crystal & space group & case & theory & mean density of states in a window of roughly ±0.2 eV centred on E$_{F}$ [states/eV per atom] \\
\hline
TiGeSi & F222 & (110) surface, 4.2 Å film & r²SCAN & 0.418 \\